Simulation summary

When wurtzite ZnO:Ge with 4.17% cation-site substitution and 4.17% of cation sites vacant for charge compensation (stress-free, one quasi-random Zn44Ge2O48 cell, uniform polarization reversal through the layered hexagonal structure) is calculated with DFT-PBEsol (remark: not checked against measurements), the activation barrier for ferroelectric switching is 91.0 meV per formula unit, the energy difference between the reversed and initial states at fixed dopant positions is 0.0 meV per formula unit and the spontaneous polarisation along c, taken as half the switched charge is 84.8 μC/cm2.
When wurtzite AlN co-doped with In (8.33% of cation sites) and Y (8.33% of cation sites) (stress-free, one quasi-random Al40In4Y4N48 cell, uniform polarization reversal through the layered hexagonal structure) is calculated with DFT-r2SCAN (remark: not checked against measurements), the activation barrier for ferroelectric switching is 272.8 meV per formula unit, the energy difference between the reversed and initial states at fixed dopant positions is 4.6 meV per formula unit and the spontaneous polarisation along c, taken as half the switched charge is 125.2 μC/cm2.